First-principles data

[HSE06 hybrid DFT] MgZn2N2 (space group C2/m): volume = 12.7 Å³/atom
[r2SCAN meta-GGA] ScTaO4 (space group I41/a): volume = 10.9 Å³/atom